* reaction Ru(C2H5)(Cp)* → Ru(Cp)* + C2H5* on Ru(10-11): harmonic transition-state theory on optB88-vdW//rev-vdW-DF2 (remark: the same calculation in rev-vdW-DF2 missed its lab check on barriers; an adsorbate's ring lies on the surface, and has nearly left its metal; the barrier may be too low, as DFT didn't follow the whole path; the barrier may be far too high, as the path may not begin at the reactant's lowest pose) log10 of the forward rate constant in s⁻¹ (200 °C) 6.4, log10 of the forward rate constant in s⁻¹ (300 °C) 7.5, log10 of the forward rate constant in s⁻¹ (400 °C) 8.2
* bond-breaking step CH2NH* → CH2* + NH* on η2-CuAl(001) (b < c < a) terminated in Al/Cu: harmonic transition-state theory on optB88-vdW//rev-vdW-DF2 (remark: the same calculation in rev-vdW-DF2 missed its lab check on barriers) log10 of the forward rate constant in s⁻¹ (200 °C) -1.9, log10 of the forward rate constant in s⁻¹ (300 °C) 0.9, log10 of the forward rate constant in s⁻¹ (400 °C) 2.9, log10 of the backward rate constant in s⁻¹ (300 °C, per site at unit coverages) -0.9, log10 of the reaction probability per collision from the gas (300 °C) 0.0
* reaction SiI2OCH(CH2N(CH3)2)(CH3)* ⟶ dmap* + SiI2* on a NiSi(010) slab terminated by Ni and Si (cell axes ordered b < a < c), dmap: 1-dimethylamino-2-propoxide: harmonic transition-state theory on RPBE//rev-vdW-DF2 (remark: the surface itself rearranges; may include a sideways shift of the top layer, which this method favours) log10 of the forward rate constant in s⁻¹ (200 °C) 8.3, log10 of the forward rate constant in s⁻¹ (300 °C) 9.1, log10 of the forward rate constant in s⁻¹ (400 °C) 9.6
* TiBr2* + H* → TiBr* + HBr* step on C54-structured TiSi2(131) with Si/Ti termination, Miller indices referred to axes a < b < c: harmonic transition-state theory on optB88-vdW//rev-vdW-DF2 (remark: the same calculation in rev-vdW-DF2 missed its lab check on barriers; no saddle, and the path may rise further) log10 of the forward rate constant in s⁻¹ (200 °C, per site at unit coverages) -15.1, log10 of the forward rate constant in s⁻¹ (300 °C, per site at unit coverages) -10.0, log10 of the forward rate constant in s⁻¹ (400 °C, per site at unit coverages) -6.4, log10 of the backward rate constant in s⁻¹ (300 °C, per site at unit coverages) 10.5
* reaction Ir(EtCp)(chd)* + O* → Ir(EtCp)* + cyclo[CH(O)CHCH2CH2CHCH]* on Ir(111) precovered with 7.4 O per nm², 1.61 nm² cell, chd: 1,3-cyclohexadiene: harmonic transition-state theory on RPBE//rev-vdW-DF2 (remark: includes a transfer of charge that depends on the cell, and is probably overstated; an adsorbed state may be short-lived; DFT didn't follow the whole path; may be too fast, as any rise to the separated fragments isn't counted) log10 of the forward rate constant in s⁻¹ (200 °C, per site at unit coverages) -11.5, log10 of the forward rate constant in s⁻¹ (300 °C, per site at unit coverages) -7.4, log10 of the forward rate constant in s⁻¹ (400 °C, per site at unit coverages) -4.5
* reaction Rh(Me-amd)(CO)2* → Rh(Me-amd)(CO)* + CO* on Rh(111) precovered with 5.7 NH per nm², 1.57 nm² cell, Me-amd: N,N'-dimethylacetamidinate: harmonic transition-state theory on rev-vdW-DF2 (remark: this method missed its lab check on clean surfaces' barriers; may be too fast, as any rise to the separated fragments isn't counted) log10 of the forward rate constant in s⁻¹ (200 °C) 10.3, log10 of the forward rate constant in s⁻¹ (300 °C) 10.8, log10 of the forward rate constant in s⁻¹ (400 °C) 11.1, log10 of the reaction probability per collision from the gas (300 °C, if the layer doesn't block it) 0.0
* surface step HCOOH* → HCO* + OH* on Mo (110) precovered by 2.3 (Cp) per nm², 1.75 nm² surface supercell: harmonic transition-state theory on RPBE//rev-vdW-DF2 log10 of the forward rate constant in s⁻¹ (200 °C) 11.8, log10 of the forward rate constant in s⁻¹ (300 °C) 12.1, log10 of the forward rate constant in s⁻¹ (400 °C) 12.3, log10 of the backward rate constant in s⁻¹ (300 °C, per site at unit coverages) 1.3
* reaction AlH(dmap)* → AlH* + dmap* on Al/Cu-terminated θ-CuAl2(101), dmap: 1-dimethylamino-2-propoxide: harmonic transition-state theory on optB88-vdW//rev-vdW-DF2 (remark: the same calculation in rev-vdW-DF2 missed its lab check on barriers; the surface itself rearranges; DFT didn't follow the whole path) log10 of the forward rate constant in s⁻¹ (200 °C) 0.8, log10 of the forward rate constant in s⁻¹ (300 °C) 2.8, log10 of the forward rate constant in s⁻¹ (400 °C) 4.3, log10 of the backward rate constant in s⁻¹ (300 °C, per site at unit coverages) 7.5
* reaction Hf(cyclo[CCHCHCHCH])(Cp)* → Hf(Cp)* + cyclo[CCHCHCHCH]* on Si-terminated HfSi(210) (axes b < c < a): harmonic transition-state theory on rev-vdW-DF2 (remark: this method missed its lab check on barriers) log10 of the forward rate constant in s⁻¹ (200 °C) 2.8, log10 of the forward rate constant in s⁻¹ (300 °C) 4.5, log10 of the forward rate constant in s⁻¹ (400 °C) 5.7, log10 of the backward rate constant in s⁻¹ (300 °C, per site at unit coverages) 7.3
* reaction of adsorbed MoCl4 with adsorbed SiI3 to adsorbed MoCl3 and adsorbed SiClI3 on Mo/Si-terminated tetragonal MoSi2(110): harmonic transition-state theory on rev-vdW-DF2 (remark: this method missed its lab check on barriers) log10 of the forward rate constant in s⁻¹ (200 °C, per site at unit coverages) -0.9, log10 of the forward rate constant in s⁻¹ (300 °C, per site at unit coverages) 1.6, log10 of the forward rate constant in s⁻¹ (400 °C, per site at unit coverages) 3.3, log10 of the backward rate constant in s⁻¹ (300 °C, per site at unit coverages) 9.0
* transfer of one hydrogen atom from CH3CHCH2* to the surface, leaving CH2CHCH2*, on RhAl(110) (Al/Rh-terminated, 5.9 preadsorbed Al(CH3)/nm²), 1.01 nm² surface supercell: harmonic transition-state theory on rev-vdW-DF2 (remark: this method missed its lab check on clean surfaces' barriers; the layer rearranges into a higher form than its reference, and a lower one may exist) log10 of the forward rate constant in s⁻¹ (200 °C) -14.6, log10 of the forward rate constant in s⁻¹ (300 °C) -10.3, log10 of the forward rate constant in s⁻¹ (400 °C) -7.2, log10 of the reaction probability per collision from the gas (300 °C, if the layer doesn't block it) -24.1
* reaction Si2H6* → 2 SiH3* on Si-terminated tetragonal WSi2(112) precovered with 9.6 CO per nm², 1.24 nm² surface supercell: harmonic transition-state theory on rev-vdW-DF2 (remark: this method missed its lab check on clean surfaces' barriers; the surface itself rearranges; the layer rearranges into a lower form than its reference; an adsorbed state may be short-lived; the layer has a lower arrangement that the search missed; the saddle has no imaginary mode on a rigid slab; counts from the reactant's rearranged layer; the top may be too high, as its layer is in a higher form than the reactant's; the search may have missed a lower arrangement of the layer; may include a further rebuilding of the surface; the layer is metastable; DFT didn't follow the whole path) log10 of the forward rate constant in s⁻¹ (200 °C) -9.2, log10 of the forward rate constant in s⁻¹ (300 °C) -5.7, log10 of the forward rate constant in s⁻¹ (400 °C) -3.3
* surface reaction Al(dmap)I2* -> AlI2* + dmap* over the Al-terminated (100) surface of NiAl, dmap: 1-dimethylamino-2-propoxide: harmonic transition-state theory on RPBE//rev-vdW-DF2 (remark: close to its periodic image, so may depend on the cell's size) log10 of the forward rate constant in s⁻¹ (200 °C) 7.3, log10 of the forward rate constant in s⁻¹ (300 °C) 8.4, log10 of the forward rate constant in s⁻¹ (400 °C) 9.1, log10 of the reaction probability per collision from the gas (300 °C) -0.5
* reaction AlCpCl* → AlCl* + (Cp)* on Al/Ru-terminated RuAl(110): harmonic transition-state theory on RPBE//rev-vdW-DF2 (remark: an adsorbate's ring lies on the surface, and has nearly left its metal) log10 of the forward rate constant in s⁻¹ (200 °C) 11.8, log10 of the forward rate constant in s⁻¹ (300 °C) 12.0, log10 of the forward rate constant in s⁻¹ (400 °C) 12.2
* Al(CH3)2ClF* → Al(CH3)2Cl* + F* over the clean Al-terminated D023-ZrAl3(110) surface: harmonic transition-state theory on r²SCAN+rVV10//rev-vdW-DF2 (remark: the same calculation in rev-vdW-DF2 missed its lab check on barriers) log10 of the forward rate constant in s⁻¹ (200 °C) 2.0, log10 of the forward rate constant in s⁻¹ (300 °C) 3.9, log10 of the forward rate constant in s⁻¹ (400 °C) 5.3, log10 of the backward rate constant in s⁻¹ (300 °C, per site at unit coverages) 5.0
* conversion of adsorbed CH3C(O)CHCHCHCH and adsorbed oxygen into adsorbed CH2C(O)CHCHCHCH and adsorbed OH on Pt(111): harmonic transition-state theory on rev-vdW-DF2 (remark: this method missed its lab check on barriers; the barrier may be too low, as DFT didn't follow the whole path) log10 of the forward rate constant in s⁻¹ (200 °C, per site at unit coverages) 1.3, log10 of the forward rate constant in s⁻¹ (300 °C, per site at unit coverages) 3.1, log10 of the forward rate constant in s⁻¹ (400 °C, per site at unit coverages) 4.3, log10 of the backward rate constant in s⁻¹ (300 °C, per site at unit coverages) 3.3